Simulation summary

Task: estimate the HSE06 on r²SCAN geometries result for an O vacancy (charge +1; the missing O was bonded to 3 In and 1 Zn; nearest metals In at 1.9 Å, Zn at 2.2 Å, In at 2.5 Å, In at 2.8 Å and In at 2.9 Å) in amorphous InGaZnO4 of low density (5.53 g/cm³) (remark: not checked against measurements; a learned potential made the glass; this form is never the stable one in HSE06).
Answer: standard deviation of the full EPR spectrum due to In, Ga and H hyperfine splittings 272.6 mT, standard deviation σ of the entire In, Ga and H hyperfine pattern in ESR after removing the nucleus with the largest contribution 28.5 mT and spin delocalization (participation ratio, fraction of the ~170-atom cell) 0.046